Computed values

Q: What does DFT (PBEsol) give for GeSi2O6 [C222] (at 6 GPa)?
A: The volume is 13.9 Å³ per atom.

Task: estimate the EAM (force field) result for β1-Cu₃Al.
Answer: bulk modulus 119 GPa

Task: estimate the PET-MAD-S 1.6 (machine-learned potential) result for Al₅NP₂As₂ [R3m].
Answer: elastic constant C44 42.02 GPa

Task: estimate the MACE-MPA-0 (machine-learned potential) result for In₅Sn [R32].
Answer: volume 27.4 Å³ per atom

Task: estimate the rev-vdW-DF2 result for Hf₄S₅Te₃ [Pm] (-1.5% uniaxial strain along [010]).
Answer: density of states within about 0.4 eV of the Fermi level 0.175 states/eV per atom

Q: What does r2SCAN meta-GGA give for TaNbCN [P3m1]?
A: The density is 11.01 g/cm³, the mean distance to the nearest neighbour is 2.241 Å, the lattice constant a is 3.019 Å, the lattice constant c is 17.19 Å and the mean distance from the Nb site to its 6 nearest neighbours is 2.261 Å.

Task: estimate the DFT (PBE) result for anti-NiAs-type NbN (remark: doubtful).
Answer: mean Fermi velocity 4.014 10⁵ m/s

Task: estimate the MACE-MPA-0 (machine-learned potential) result for Ba₃HfSn₂O₉ [P4/mmm] (remark: without LO-TO splitting).
Answer: highest zone-center phonon frequency 667 cm⁻¹

Task: estimate the PET-OMAD-S (machine-learned potential) result for TiGeSiO6 [P2] (-3% uniaxial strain along [010]).
Answer: volume 16.6 Å³ per atom

Q: What does r2SCAN meta-GGA give for Cs₂O [R3̄m] (-2% biaxial strain in the (0001) plane)?
A: The computed band gap is 0.86 eV.
When unstrained Cs2O (R-3m) is measured, the band gap is 2.0 eV (approximate).

Q: What does PET-MAD-S 1.6 (machine-learned potential) give for Sn₃N₄ [P31c]?
A: The volume is 17.0 Å³ per atom.

Q: What does DFT (PBE) give for TiNbS₄ [P4̄m2]?
A: The volume is 18.6 Å³ per atom.

Task: estimate the GFN1-xTB (tight binding) result for In₂GaAl₂P₅ [Cm].
Answer: volume 23.3 Å³ per atom

Q: What does DFT (PBEsol) give for NbMo2Se4 [C2/m] (+1% uniaxial strain along [001])?
A: The longest distance from Se to its first shell of neighbours is 2.712 Å and the mean transverse strain is -0.318 %.

Task: estimate the HSE06@PBE result for Ca₂BiCl [P3m1] (on the lattice of Ca2SbCl).
Answer: computed smallest direct gap 1.405 eV

Q: What does DFT (PBE) give for GeSi3O8 [Immm] (+1.5% shear strain between [010] and [001])?
A: The hole mass (harmonic mean over directions) is 1.327 m_e, the energy relative to the unstrained cell is 0.546 meV/atom and the shear stress is 1.363 GPa.

Task: estimate the rSCAN result for an ultrathin sheet of ZrS₂.
Answer: electron affinity 5.34 eV

Task: estimate the DFT (PBE) result for MgPb [Pmma] (-1.5% biaxial strain in the (001) plane) (remark: doubtful: the cells may differ in a second way, such as a distortion that only some of them made, so their differences needn't come from the stated change; without LO-TO splitting).
Answer: highest zone-center phonon frequency 192 cm⁻¹

Q: What does DFT (PBE) give for Ga₄PAs₃ [Amm2]?
A: The lattice constant a is 4.022 Å, the lattice constant b is 8.045 Å, the lattice constant c is 11.37 Å, the density is 4.826 g/cm³ and the mean distance to the nearest neighbour is 2.440 Å.

Task: estimate the DFT (PBE) result for LiMg [P6̄m2] (+1.5% biaxial strain in the (10-10) plane, other dimensions held).
Answer: lowest optical phonon at the zone centre (negative if imaginary) 135.9 cm⁻¹

Q: What does PBE+D3(BJ) give for TaWSe₂Te₂ [P6̄m2] (+1.5% biaxial strain in the (0001) plane)?
A: The lattice constant a is 3.446 Å, the lattice constant c is 13.32 Å, the density is 9.435 g/cm³, the mean distance to the nearest neighbour is 2.672 Å, the shortest distance from Te to its first shell of neighbours is 2.773 Å and the longest distance from Te to its first shell of neighbours is 2.773 Å.

Task: estimate the PBE+U result for Ba₃Fe₂WO₉ [P6₃mc].
Answer: volume 14.1 Å³ per atom

Task: estimate the DFT (PBE) result for Rb₂Pd₃Se₄ [Fddd].
Answer: volume 28.7 Å³ per atom

Q: What does r2SCAN meta-GGA give for an ultrathin sheet of ZrSnS₄ (+1.6% uniaxial strain in its plane, at right angles to a shortest lattice vector)?
A: The transverse strain in the plane is -0.302 %.